First-principles data

Crystal; Symmetry; Method; Remark; ΔEf [eV per atom]
RhNi3; Pmmn; r²SCAN+rVV10; doubtful: it includes the strain energy of another functional's geometry; 0.02